With HSE, we obtain for monoclinic (P21/c) ZrO2 with Y on 6.25% of the cation sites and V on 6.25% of the cation sites (stress-free, one quasi-random Zr28Y2V2O64 cell) (remark: not checked against measurements) a mean optical permittivity of 4.57. With HSE06 on r²SCAN geometries, we obtain for an O atom (bonded to 2 In and 1 Zn; to 2 In and 2 Zn without the defect; 2.91 Å from the defect) at an O vacancy holding one H (charge -1; as H on metal; the missing O was bonded to 1 In, 1 Ga and 2 Zn; nearest metals In at 1.6 Å, Ga at 1.6 Å, Zn at 2.5 Å, Ga at 2.9 Å and Zn at 2.9 Å) in amorphous In-Ga-Zn oxide (In:Ga:Zn = 1:1:2) (remark: such values missed their lab check; a learned potential made the glass; metals trap two of the electrons, and in HSE06 such forms are almost never as stable as charge +1) a quadrupole coupling C_Q of ¹⁷O of -5.05 MHz. With transition-state theory on r²SCAN+rVV10, we obtain for the reaction N-H* + Al2Me6 → N-Al2Me5* + CH4 (first ligand exchange) on (0001) surface of β-Si₃N₄ covered with NH₂ (6.0 nm⁻²) and NH (6.0 nm⁻²) (in-plane supercell area of 1.50 nm²) (remark: this method missed its lab check on barriers; a lower path may exist) a log10 of the rate constant of crossing the barrier in s⁻¹ (from the adsorbed state, 100 °C) of -4.1, a log10 of the rate constant of crossing the barrier in s⁻¹ (from the adsorbed state, 200 °C) of -0.4, a log10 of the rate constant of crossing the barrier in s⁻¹ (from the adsorbed state, 300 °C) of 1.9 and a log10 of the rate constant of crossing the barrier in s⁻¹ (from the adsorbed state, 400 °C) of 3.6. With r²SCAN ΔSCF on r²SCAN+rVV10 geometries, we obtain for a C atom (in a molecule with no bond to the surface; bonded to 3 H and C; one of 4 alike) of intact adsorbed Si(OEt)4 on TMS-functionalized α-cristobalite SiO₂(101) with 2.4 O-TMS and 2.4 OH per nm² (0.61 nm⁻² coverage) (remark: its lab check passed, but had no case like this; one of several forms of this termination) a core-level C 1s binding energy (from the vacuum level of the adsorbate-free surface, calibrated to one measured line) of 289.70 eV. Calculations on silicon cluster SiH₂(SiH₃)-H: Si-H cleavage by aqueous HF with H₃O⁺ (1 M pre-complexed etchant, +3 explicit H2O, direct reaction, no adduct formed) with ωB97M-V/C-PCM//B3LYP-D4 (remark: this method missed its lab check; the change with temperature is unreliable) yield a log10 of the Eyring rate per bond in s⁻¹ (80 °C, 1 mol/L of preassociated etchant) of -4.8. With DD-r²SCAN, we obtain for a vacancy of Si in Si2N2O (Cmc21) (in its lowest form at each charge) (remark: a doubtful state; the supercell may bias an open shell's anisotropy; not checked against measurements) a lowest principal value of the elastic dipole (positive if it expands the crystal) (charge +1, Fermi level at the valence band top) of -28.3 eV, a middle principal value of the elastic dipole (positive if it expands the crystal) (charge +1, Fermi level at the valence band top) of -8.6 eV and a highest principal value of the elastic dipole (positive if it expands the crystal) (charge +1, Fermi level at the valence band top) of 9.4 eV. With HSE06 ΔSCF on r²SCAN geometries, we obtain for an O atom (neighbours Ga at 1.86 Å (which has 5 O), Ga at 1.88 Å (4 O), Zn at 2.03 Å (5 O); 3.64 Å from the defect) at interstitial H (charge -1; as H on metal; nearest metals Zn at 1.6 Å, Zn at 1.8 Å, Ga at 3.1 Å, Ga at 3.2 Å and Zn at 3.3 Å) in gallium zinc oxide (amorphous, 1 Ga per 1 Zn) (remark: not checked against measurements; a learned potential made the glass; usually not the lowest form at this charge; without the cell's charged background, about 0.2 eV higher per unit of positive charge) a core-level O 1s binding-energy shift (relative to its element's mean in the defect-free film) of -0.69 eV. Calculations on the 180° ferroelectric domain wall parallel to (010) in the polar orthorhombic (Pca2_1) phase of HfO₂ (Pbca-like wall (tetragonal mode reversed, polar layers in register), εa = 0%, εb = -3%) with r²SCAN+rVV10 (remark: not checked against measurements) yield a barrier for the whole wall to move one step (with oxygen staying in its cation tetrahedron) of 655.5 mJ/m², a field that removes the barrier for the whole wall to move at 0 K (with oxygen staying in its cation tetrahedron) of 37 MV/cm and a change in polarization across the wall (with oxygen staying in its cation tetrahedron) of 118.8 μC/cm². With r²SCAN+rVV10, we obtain for the antipolar Pbca phase of HfO₂ with Y substituted on 6.25% of the cation sites and 1.56% of the O sites vacant for charge compensation (Hf₃₀Y₂O₆₃ SQS supercell, one configuration, matched to the polar phase's (001) plane at +1% biaxial strain, own lowest-energy orientation) (remark: not checked against measurements) a shortest edge of the pseudocubic cell of 4.990 Å, a middle edge of the pseudocubic cell of 5.085 Å and a longest edge of the pseudocubic cell of 5.297 Å. Calculations on interstitial C in Al7BN8 (Cm) (an ordered alloy) with G0W0 from r²SCAN + r²SCAN relaxation energies (remark: a lower state may be missing; the host's gap may be too narrow; not converged with the cell's size; not checked against measurements) yield a transition level above valence band (+2/+1) of 2.76 eV and a transition level above valence band (+1/0) of 2.98 eV. With r²SCAN ΔSCF on r²SCAN+rVV10 geometries, we obtain for an F atom (in F5W; bonded to W) of the adsorbed product of the step O-H* + WF6 → O-WF5* + HF on 4H-SiC(0001) surface with one OH bonded to each topmost Si atom (1.02 nm⁻² coverage) (remark: not checked against measurements; an idealized termination; the product may have lower forms; less sure, as electrons probably drifted into a level that the hole pulls down) a core-level F 1s binding-energy shift (relative to F bonded to W in gaseous WF6) of -3.40 eV and a final-state (screening) part of the F 1s shift (relative to F bonded to W in gaseous WF6) of -1.60 eV. With r²SCAN+rVV10 on rescaled r²SCAN geometries, we obtain for a Sᵢ center in cubic tungsten mononitride (Pm3̄m, cubic) (S_N plus the kicked-out N atom, p_S₂ = 1 bar, competing compounds not considered) (remark: not checked against measurements; the lowest interstitial has a host atom off its site, which may take a high barrier to reach; in the undisturbed crystal it would dissolve less, bind to vacancies more strongly and perhaps move faster) a log10 of the solubility in S atoms per host atom (100 °C) of -32.7, a log10 of the solubility in S atoms per host atom (400 °C) of -20.2 and a log10 of the solubility in S atoms per host atom (800 °C) of -14.4. Calculations on an O atom (neighbours In at 2.12 Å (which has 5 O), In at 2.14 Å (6 O), In at 2.16 Å (5 O)) in indium zinc oxide (amorphous, 1 In per 1 Zn) (pristine, quenched model 7, 1 eV broadening, energies calibrated against the measured ZnO peak) with r²SCAN with a full core hole (remark: not checked against measurements; a learned potential made the glass) yield a peak cross-section of the O K-edge absorption (1st of 3 peaks) of 1.02 Mb, a peak cross-section of the O K-edge absorption (2nd of 3 peaks) of 0.66 Mb and a peak cross-section of the O K-edge absorption (3rd of 3 peaks) of 0.68 Mb. Calculations on inward migration of atomic fluorine at the (100) surface of molybdenum (most weakly bound F adatom at a coverage of 10.1 atoms/nm² (8 per cell), the rest remaining adsorbed, from its most stable surface site to its most stable subsurface site within 2.15 Å of the surface) with BEEF-vdW on rescaled rev-vdW-DF2 geometries (remark: not checked against measurements; a lower route may have been missed; the saddle leads to a state with another adatom moved) yield an overall barrier (without zero-point energy) of 4.24 eV. With RPBE at r²SCAN's lattice, we obtain for a F_Te center in cadmium telluride (C2v-symmetric defect, net charge +1) a mean distance from F to 2 Cd neighbours (for the defect's F, 64-site cell, one k-point) of 2.274 Å. Calculations on a self-supporting film (orientation (001), thickness 1.82 nm) of orthorhombic hafnium disilicide (Cmcm, orthorhombic) (10-monolayer film, J ∥ [11̄0], 300 K) with PBEsol on rescaled r²SCAN geometries (remark: not checked against measurements) yield a ballistic conductance per width of 4.33 G₀/nm, a ballistic conductance per cross-sectional area of 0.185 ×10¹⁵ S/m², a ratio to the bulk's ballistic conductance per area of 0.717 and a ratio to the bulk's conductivity (at the same constant relaxation time) of 0.470. With LAK with a full core hole on r²SCAN geometries, we obtain for an O atom (neighbours Ga at 1.88 Å (which has 5 O), Zn at 2.04 Å (4 O), In at 2.18 Å (4 O), In at 2.25 Å (6 O); 2.43 Å from the defect) at an O vacancy (charge +2; the missing O was bonded to 2 In and 1 Zn; nearest metals In at 1.7 Å, In at 2.4 Å, Zn at 2.8 Å, Ga at 3.1 Å and Zn at 3.5 Å) in amorphous indium gallium zinc oxide with an atomic ratio of In:Ga:Zn = 2:1:2 (broadening = 1 eV, energy calibrated to expt. ZnO peak) (remark: such values missed their lab check; a learned potential made the glass) an onset of the O K-edge absorption (where the cross-section reaches 0.25 Mb) of 532.13 eV, a centroid of the O K-edge absorption (over 528 to 548 eV) of 538.23 eV, a peak energy of the O K-edge absorption (1st of 2 peaks) of 534.5 eV and a peak energy of the O K-edge absorption (2nd of 2 peaks) of 537.5 eV. Calculations on the recoil ejection of W from the surface of clean W(110) surface after addition of 10.6 H/nm² (outward normal kick of 11.64 eV, W site with 10 W-W and 3 W-H bonds to the surface, 1.06 Å down from the uppermost atom, 0.85 nm² surface cell at 0 K, one trajectory) with r²SCAN molecular dynamics yield a rise of the W (at 161.51 fs) of 3.51 Å, a rise of the W (at 208.18 fs) of 4.02 Å and a rise of the W (at 261.05 fs) of 4.51 Å. With DD-PBE0 on HSE06 geometries, we obtain for N_O-Ti_In in bixbyite indium oxide (Ia3̄, cubic) (charge +3, spin 1/2, on the In site with 6 O at a mean 2.19 Å, about C1 symmetry, nucleus: In with 5 O at 2.12 to 2.17 Å and 1 N at 2.52 Å, 2.52 Å from the atom with the most spin) (remark: the isotropic part lacks core polarization) an isotropic ¹¹⁵In hyperfine coupling a of -21.6 MHz and an axial ¹¹⁵In hyperfine coupling b (A∥ = a + 2b) of 7.60 MHz. With PBEsol on HSE06 geometries, we obtain for N_O-Si_Al in sapphire (alumina) (charge state -1, total spin 1/2, approximate point group C1) (remark: this charge is never the stable one) a net spin on all the Al atoms of 0.07 electrons, a net spin on all the N atoms of 0.04 electrons, a net spin on all the O atoms of 0.42 electrons and a net spin on all the Si atoms of 0.47 electrons. Calculations on MoBr₄ adsorbed on Si-terminated Mo₃Si(110) precovered with 5.9 I per nm² (in-plane cell area 1.35 nm²) with RPBE//rev-vdW-DF2 (remark: the same calculation in rev-vdW-DF2 missed its lab check on clean surfaces; an adsorbed state may be short-lived; it may split as it lands; it binds differently on the clean surface) yield a change in adsorption energy from the clean surface (positive if weaker) of 1.95 eV. With r²SCAN, we obtain for an O vacancy near the interface of SiO2 on Si0.75Ge0.25(001) strained to Si (5.7 Å into the amorphous SiO2 from interface 1, total charge 0, reaction: Si-Si + HCl → Si-Cl + H-Si) (remark: one path at one site in one model; an end point may not be fully relaxed; may include a change elsewhere in the stack; the reactants have a lower arrangement; not checked against measurements) a reaction energy (final less initial state) of -1.36 eV. With PBEsol on HSE06 geometries, we obtain for a Ru_Ge center in rutile germanium dioxide (charge 0, spin 1, about D2h symmetry, nucleus: Ge with 6 O at 1.88 to 1.91 Å, 3.44 Å from the atom with the most spin, mean of 4 alike) (remark: the isotropic part lacks core polarization) an isotropic ⁷³Ge hyperfine coupling a of 1.49 MHz and an axial ⁷³Ge hyperfine coupling b (A∥ = a + 2b) of -0.03 MHz. With ωB97M-V/C-PCM//B3LYP-D4, we obtain for the aqueous cleavage of the Si-Si bond of SiH(SiH3)2-SiH3 (a cluster model of silicon) by F⁻ (1 further explicit water, etchant at 1 mol/L, associative path) (remark: this method missed its lab check; no saddle was found, so a constrained structure stands in for it; with so few waters the separated reactants lie too high, so the etchant seems too reactive) a Gibbs energy of the first transition state relative to the separated reactants (Si-F forms, 25 °C) of 20.1 kJ/mol. Calculations on an F atom (in F4Mo; bonded to Mo; one of 2 alike) of reacted MoF6 (split into F4Mo (on Ta) and 2 × F (on Ta)) on bare θ-TaN(0001), ending in Ta (coverage 1.12 per nm²) with r²SCAN ΔSCF on r²SCAN+rVV10 geometries (remark: its lab check passed, but had no case like this; the surface is metastable, as it has a lower form; other products may be lower) yield a core-level F 1s binding energy (from the Fermi level, calibrated to one measured line) of 683.96 eV. Calculations on the elementary step SiI₂* → SiI* + I* at the Co/Si-terminated (110) surface of CoSi₂ with harmonic transition-state theory on RPBE//rev-vdW-DF2 yield a log10 of the backward rate constant in s⁻¹ (300 °C, per site at unit coverages) of 4.5 and a log10 of the reaction probability per collision from the gas (300 °C) of 0.0. With rev-vdW-DF2, we obtain for an ordered monolayer of the carboxylic acid C19H38O2 (R-COOH → RCOO* + ½ H2, R = octadecyl) on bare RuAl(110) (3.99 molecules per nm², 1 per cell) (remark: r2SCAN+rVV10's magnetism here may be an artefact) a number of gauche bonds in the tails of 0 per cell, a mean number of bonds to the surface of 2 per molecule, a bond length from the molecule's O to the surface's Al of 1.92 Å and a bond length from the molecule's O to the surface's Ru of 2.13 Å. With rev-vdW-DF2, we obtain for the band of the antisymmetric Ga-Cl stretch of Cl bonded to Ga (one mode per cell) at the reacting site after the step GaCl3(g) → GaCl2* + Cl* (at two bonded surface atoms (bare Si and bare Si)) on otherwise H-terminated Si(110) (in-plane cell area of 1.3 nm²) (remark: not checked against measurements; the product may have lower forms) an infrared intensity (per cell, field normal to the surface) of 0.8 km/mol. Calculations on an O atom (bonded to 1 In, 1 Ga and 1 Zn; 3.88 Å from the defect) at an O vacancy holding one H (charge +1; as H on metal; the missing O was bonded to 1 In and 2 Zn; nearest metals Zn at 1.8 Å, In at 2.0 Å, Zn at 2.6 Å, Zn at 3.4 Å and Zn at 3.4 Å) in amorphous indium gallium zinc oxide with an atomic ratio of In:Ga:Zn = 2:1:3 with HSE06 on r²SCAN geometries (remark: such values missed their lab check; a learned potential made the glass) yield a quadrupole coupling C_Q of ¹⁷O of 5.09 MHz. Calculations on rhombohedral gallium oxide (R3̄c, rhombohedral) (corundum phase, under uniaxial tensile stress in the [21̄1̄0] direction) with r²SCAN (remark: past the first instability in r2SCAN) yield a lowest phonon frequency (over a small supercell's wavevectors without the translations, negative if imaginary, at 11.6% tensile strain) of 1.77 THz. Calculations on oxygen-vacancy–hydrogen complex near the interface of an amorphous La₂O₃ film on amorphous SiO₂ (within non-crystalline SiO₂, 1.6 Å from interface no. 1) with r²SCAN (remark: one site in one model; not checked against measurements) yield a binding energy (positive if bound) relative to a free H atom (charge 0 before and after) of 1.33 eV and a binding energy (positive if bound) relative to a free H atom (Fermi level at the CBM of amorphous La2O3) of 2.87 eV. Calculations on polar orthorhombic (Pca21) Hf0.5Zr0.5O2 with Al on 6.25% of the cation sites and Ta on 6.25% of the cation sites ((001) film at -2% biaxial strain, one quasi-random Hf14Zr14Al2Ta2O64 cell, lowest unconstrained path found for polarization reversal in 32 formula units) with GGA-PBEsol (remark: not checked against measurements; the path passes a structure below both polar states) yield a switching barrier of 34.5 meV per formula unit.